Simulation summary

Formula, System, Theory, Shortest bond from adsorbate N to surface Cu [Å]
tBuNHNH2 adsorbed on bare Cu(111), "coverage 1.14 per nm², intact", vdW-DF2, 2.26